Computed values

PtBS3 (#162) was studied in r²SCAN, where its formation energy equals -0.44 eV/atom. Within r²SCAN, KVTcO5 (#15) is found to have a formation energy of -2.20 eV/atom.